{"formula": "(2×2)-O_hcp/Ru(0001) at θ_O = 0.25", "case": "Si atom (bonded to 3 C and Cl) of intact adsorbed SiMe3Cl, at a coverage of 0.99/nm²", "xc": "r²SCAN+rVV10", "remark": "at best metastable, as a reacted form is lower", "distance from Si to its nearest bonded C neighbour [Å]": 1.85, "longest Si–C bond length [Å]": 1.86, "Si–Cl bond length [Å]": 2.15, "Δz above the uppermost heavy atom of the adsorbate-free surface [Å]": 2.9}
{"formula": "the reaction MoO2(acac)2(g) + CH3CH2OH(g) → Mo(s) + 5 CH2CHOH(g) + 2 CO(g)", "case": "acac: acetylacetonate", "xc": "RPBE//rev-vdW-DF2", "remark": "this method missed its lab check, putting depositions too far uphill", "ΔE_elec of reaction [eV]": 7.04, "Gibbs reaction energy at 200 °C, all gases at 1 bar each [eV]": 2.75, "Gibbs reaction energy at 300 °C, all gases at 1 bar each [eV]": 1.92, "Gibbs reaction energy at 400 °C, all gases at 1 bar each [eV]": 1.11}
{"formula": "a single Cr adatom on bare TiN(100)", "xc": "r²SCAN+rVV10", "remark": "the program warned about an electronic state", "distance to the closest N atom at the energetically most favorable site [Å]": 1.94, "Δz from the clean surface's topmost atom, at the most stable binding site [Å]": 1.92, "Bader charge at the most stable site [e]": 0.14, "magnitude of the adatom's Hirshfeld magnetic moment (spin only) at the lowest-energy site [Bohr magnetons]": 4.13}
{"formula": "amorphous HfO2", "case": "reaction Hf-O + HF → Hf-F + H-O of one molecule with one Hf-O bond, lowest found in a search over such bonds", "xc": "rev-vdW-DF2 on r²SCAN+rVV10 geometries", "remark": "the same calculation in r2SCAN+rVV10 missed its lab check on reaction energies; a learned potential made the glass; the search is unsure in glasses with a metal; the attacked bond doesn't fully break", "ΔE_rxn (vs. free molecule + empty glass, negative = favourable) [eV]": -1.38}
{"formula": "gaseous CoMe(CO)2", "case": "name: dicarbonyl(methyl)cobalt", "xc": "B2GP-PLYP-D3(BJ)//ωB97X-D3(BJ)", "remark": "not checked against measurements", "VIE [eV]": 8.28, "electron affinity (vertical) [eV]": 0.71, "EA (adiabatic) [eV]": 1.00, "anion vertical detachment energy [eV]": 1.12}
{"formula": "amorphous SiO2 with 4.1 OH per nm²", "case": "reaction O-[C5H13O2Si]* + Ru(EtCp)2 → O-Ru(EtCp)* + [C5H13O2Si]EtCp (Ru(EtCp)2 = bis(ethylcyclopentadienyl)ruthenium) at a full inhibitor layer of trimethoxy(propyl)silane (bound by Si(nPr)(OMe)3 + H* → SiC5H13O2* + CH4O; 2.8 per nm²), less one molecule per cell,, 1.45 nm² cell, gas at 10 Pa", "xc": "transition-state theory on rev-vdW-DF2//r²SCAN+rVV10", "remark": "not checked against measurements; from a constrained structure, not a true saddle; one patch of a glass that a learned potential made; the slab has a lower form; with estimated vibrations", "log10 of the forward rate constant from the adsorbed state (s⁻¹) at 250 °C": -38.6}
{"formula": "AgCsCl₃", "sg": "#139", "case": "after r2SCAN structural relaxation", "xc": "HSE06", "remark": "without dispersion, so weakly bound layers or chains may lie too far apart", "⟨vF⟩ [×10⁵ m/s]": 5.62}
{"formula": "a-In-Zn-O (cation ratio In:Zn = 1:1)", "case": "Zn atom (bonded to 4 O; 2.58 Å from the defect) at an O vacancy holding two H (charge +2; as one H on metal and a hydroxyl; the missing O was bonded to 4 In; nearest metals In at 2.0 Å, In at 2.1 Å, In at 2.4 Å, In at 2.6 Å and In at 3.5 Å)", "xc": "r2SCAN", "remark": "not checked against measurements; a learned potential made the glass; without the cell's charged background, about 0.2 eV higher per unit of positive charge; with the core hole its sign may differ", "initial-state Zn 1s core-level shift (CLS) from the mean Zn binding energy in the defect-free film [eV]": -0.34, "initial-state chemical shift of the Zn 1s XPS binding energy from the same atom's defect-free value [eV]": 0.18}